First-principles data

Task: estimate the HSE result for a substitutional P impurity at the Si site in beta-Si3N4 (charge 0, spin 1/2, about C1 symmetry, nucleus: P with 4 N at 1.67 to 1.81 Å, part of the defect and with the most spin) (remark: this charge is never the stable one; the isotropic part lacks core polarization).
Answer: isotropic ³¹P hyperfine coupling a 716 MHz and axial ³¹P hyperfine coupling b (A∥ = a + 2b) 123 MHz

Q: What does transition-state theory on r2SCAN+rVV10 give for an isolated Cu adatom on Cl-terminated Si(100)-(2×1) (one Cl per dimer atom) (remark: this method missed its lab check on barriers; the adatom is metastable, as it's lower once it enters or rearranges the surface; may depend on the cell and k-mesh)?
A: The rate per path of hopping in the easiest direction (25 °C) is 4.8e+08 s⁻¹, the rate per path of hopping in the easiest direction (100 °C) is 3.1e+09 s⁻¹, the rate per path of hopping in the easiest direction (250 °C) is 2.6e+10 s⁻¹ and the rate per path of hopping in the easiest direction (400 °C) is 8.3e+10 s⁻¹.

Q: What does rev-vdW-DF2 give for Pt(MeCp)Me3 adsorbed on bare Cu(111) (molecular adsorption, coverage 1.14 nm⁻²) (remark: the same calculation in r2SCAN+rVV10 missed its lab check)?
A: The adsorption energy (negative if bound) is -0.71 eV.

Task: estimate the transition-state theory on HSE06-D3(BJ)//r2SCAN+rVV10 result for the reaction O-H* + Ru(tmm)(CO)3 → O-Ru(CO)3(tmm·H)* (Ru(tmm)(CO)3 = tricarbonyl(trimethylenemethane)ruthenium) at a full inhibitor layer of (dimethylamino)trimethylsilane (bound by SiMe3(NMe2) + H* → SiC3H9* + C2H7N; 2.5 per nm²), less one molecule per cell, on amorphous Si2N2O (1.7 NH2/nm², 3.4 OH/nm², 3.4 NH/nm²) (supercell area 1.18 nm², p_gas = 10 Pa) (remark: not checked against measurements; its edge-sharing tetrahedra may be unusually reactive; one patch of a glass that a learned potential made; the slab has a lower form; with estimated vibrations).
Answer: log10 of the rate constant of the reaction from the adsorbed state in s⁻¹ (250 °C) -9.5

Q: What does LAK on r2SCAN geometries give for a Ga atom (bonded to 5 O; 3.75 Å from the defect) at interstitial H (charge +1; as a hydroxyl; nearest metals Ga at 2.4 Å, Ga at 2.5 Å, Ga at 2.7 Å, Ga at 3.1 Å and Ga at 3.3 Å) in amorphous Ga2O3 (remark: such values missed their lab check; a learned potential made the glass; includes a lasting rearrangement of the glass; the sign means little, as η is near 1)?
A: The quadrupole coupling C_Q of ⁷¹Ga is -17.4 MHz.

Task: estimate the CCSD(T)//PBE0-D3(BJ) result for the gas-phase reaction RhCp(CO)2 → RhCp(CO) + CO (remark: not checked against measurements; a ground state's spin is unsure).
Answer: bond dissociation enthalpy at 298 K 226.8 kJ/mol

Q: What does rev-vdW-DF2 give for an adlayer of CHC on Ru(0001) (1.02 nm² cell) (remark: lies above a mixture of thinner and denser layers in rev-vdW-DF2)?
A: The mean formation energy per adsorbate (8.8 per nm², against CH4(g) and H2(g)) is 2.97 eV.

Q: What does rev-vdW-DF2//r2SCAN+rVV10 give for the reaction OH* + AcOH → OAc* + H2O (AcOH = acetic acid) on model SiOCH: methylated a-SiO2, 2.8 Si-CH3 nm⁻², 1.4 OH nm⁻² (supercell area of 1.45 nm²) (remark: r2SCAN+rVV10 missed its lab check on barriers; a lower, reacted state exists; one patch of a glass that a learned potential made; the slab may have a lower form)?
A: The activation barrier (from the adsorbed state) is 0.84 eV.

Task: estimate the rev-vdW-DF2 result for CHCH(C)O adsorbed on Rh(211) (remark: this method missed its lab check).
Answer: formation energy (against CH4(g), H2O(g) and H2(g)) 3.80 eV

Task: estimate the LAK on r2SCAN geometries result for an In atom (bonded to 6 O at 2.12 to 2.28 Å) in amorphous mixed oxide of indium, gallium and zinc in the atomic proportions 3:1:1 (quenched sample no. 4, free of defects) (remark: such values missed their lab check, which had only other elements; a learned potential made the glass).
Answer: quadrupole coupling C_Q of ¹¹⁵In 149 MHz

Task: estimate the transition-state theory on ωB97M-V//r2SCAN+rVV10 result for the reaction OH* + AcOH → OAc* + H2O (AcOH = acetic acid) on a-Al2O3 with an OH site density of 7.2 sites/nm² (supercell area 1.11 nm², p_gas = 10 Pa) (remark: r2SCAN+rVV10 missed its lab check on sticking probabilities; includes a surface proton's move; one patch of a glass that a learned potential made; the slab has a lower form; with estimated vibrations).
Answer: Arrhenius activation energy of the reaction from the adsorbed state (250 °C) 0.60 eV and log10 of the rate constant of the reaction from the adsorbed state in s⁻¹ (250 °C) 7.6

Q: What does r2SCAN+rVV10 give for single Ir atom on freestanding pristine monolayer PtS2 in the 1T phase (remark: this method missed its lab check)?
A: The binding energy (at its deepest site, against the free atom, positive if bound) is 4.70 eV, the energy relative to the free atom (at the transition state for passing through) is -1.47 eV, the energy relative to bulk Ir (at its deepest site) is 2.88 eV and the energy relative to bulk Ir (at the transition state for passing through) is 6.11 eV.